DFT results

We ran LDA on r²SCAN+rVV10 geometries on Gd dopant on the Zr site at the 180° (010) domain wall in orthorhombic Pca2_1 ZrO2 (tetragonal order parameter of equal sign on both sides, polar layers in registry, charge q = -1, defect at (0, 0, 0) referred to the nonpolar parent cell, 54 Å² of wall per defect, wall moves by O shifting within its tetrahedral cation cage) (remark: not checked against measurements) and found that its barrier to domain-wall motion in the defect-free reference, same wall area is 0.174 eV.

When substitutional Tc (Tc_C) in C (#227) (charge-state-specific ground-state geometry) is calculated with HSE, the acceptor ionization energy (-/0) is 2.98 eV, the pressure coefficient of the (0/-1) charge transition level with respect to the valence band edge is 1 meV/GPa and the pressure derivative of the (0/-1) level depth below the conduction-band minimum is 5 meV/GPa.

We ran transition-state theory on rev-vdW-DF2//r²SCAN+rVV10 on the reaction MoCl5 → MoCl4* + Cl* at a full inhibitor layer of butanethiol (bound by BuSH + OH* → C4H9S* + H2O; 2.7 per nm²), less one molecule per cell, on amorphous TiO2 with 4.1 OH per nm² (1.46 nm² cell, gas at 10 Pa) (remark: not checked against measurements; from a constrained structure, not a true saddle; one patch of a glass that a learned potential made; the top may be a constrained point on the way into the layer; with estimated vibrations) and found that its log k (base 10, k in s⁻¹) for the surface reaction from the adsorbed state at 400 °C is 3.1.

When H2O adsorbed on OH-terminated 4H-SiC(0001), with one OH on each top Si atom (molecular adsorption, coverage 1.02 nm⁻²) is calculated with CCSD(T)-corrected RPA+rSE//r²SCAN+rVV10 (remark: not checked against measurements; an idealized termination), the adsorption energy, negative when adsorption is favourable is -0.39 eV.

We ran PBEsol + Landauer transport on the hcp Ti(0001) / Al-terminated θ-CuAl2(110) junction (layers bottom-up, 3:1 surface cells, max. strain 3%, close-packed directions parallel) (remark: the same calculation in r2SCAN missed its lab check on sharp joins of pure metals; an idealized interface; may not be converged; its magnetic state is unsure) and found that its area-specific resistance is 6.60 fΩ m², its mean electron reflectivity seen from the lower Ti is 82.7 %, its mean electron reflection probability, upper CuAl2 side is 86.3 % and its G/A (Landauer) is 0.1281 ×10¹⁵ S/m².

When the aqueous cleavage of the Si-Si bond of SiH3-SiH3 (a cluster model of silicon) by F⁻ with NH4⁺ (3 further explicit waters, etchant at 1 mol/L, its parts already together, an alternative to the lowest path found, associative path) is calculated with ωB97M-V/SMD//B3LYP-D4 (remark: this method missed its lab check; rough, as a constrained structure stands in for a saddle), the Δ‡G at 25 °C (greatest increase from the reactants or any preceding local minimum) is 100.9 kJ/mol.

We ran r²SCAN on an As_2O≡Ga• centre near the interface of Al2O3 on Ga-terminated GaAs(001) (0.8 Å into the GaAs from interface 1, the upper cation-terminated (001) face of GaAs against Al2O3, total charge 0, reaction: Ga• + H2O → Ga-OH + H) (remark: one path at one site in one model; the released atom ends up bonded, not free; an end point may not be fully relaxed; the products have a lower arrangement; not checked against measurements) and found that its Ea,rev is 0.35 eV.

When gaseous TiF4(OH2) is calculated with PBE0-D3(BJ), the dipole moment μ is 4.25 D, the highest occupied molecular orbital (HOMO) energy is -10.92 eV, the calculated frontier orbital energy gap is 8.40 eV, the vibrational zero-point energy is 90.9 kJ/mol, the S⦵(298 K) is 378 J/(mol K) and the harmonic frequency of the mode with the highest IR intensity is 773 cm-1.

When the reaction O-[C4H12NSi]* + WF6 → O-WF5* + [C4H12NSi]F at a full inhibitor layer of bis(dimethylamino)dimethylsilane (bound by SiMe2(NMe2)2 + H* → SiC4H12N* + C2H7N; 1.8 per nm²) on a-Al2O3 with an OH site density of 7.2 sites/nm² (1.11 nm² surface unit cell, gas-phase pressure of 10 Pa) is calculated with transition-state theory on HSE06-D3(BJ)//r²SCAN+rVV10 (remark: not checked against measurements; an unconfirmed saddle; one patch of a glass that a learned potential made; the slab has a lower form; with estimated vibrations), the log k (base 10, k in s⁻¹) for the surface reaction from the adsorbed state at 400 °C is 0.9.

We ran HSE on LuPtAl (#62) (r2SCAN-optimized geometry with lattice parameters b < a < c) and found that its specific Sharvin conductance, (111) plane is 0.426 ×10¹⁵ S/m².

We ran HSE on C on O's site in Cu2O (Pn-3m) and found that its r_min(C–Cu), charge state q = -2 is 1.83 Å and its displacement of C from the lattice site in charge state -2 is 0.02 Å.

We ran r²SCAN+rVV10 on H2S adsorbed on α-quartz SiO2(0001) with 9.7 geminal silanols per nm² (coverage 0.70 per nm², intact) and found that its surface distortion energy is 0.01 eV, its adsorbate distortion energy is 0.00 eV, its interaction energy between the distorted adsorbate and distorted surface is -0.28 eV, its change in nonlocal dispersion energy on adsorption is -0.12 eV, its change in zero-point energy upon adsorption is 0.04 eV and its highest harmonic wavenumber of the adsorbate is 2708 cm-1.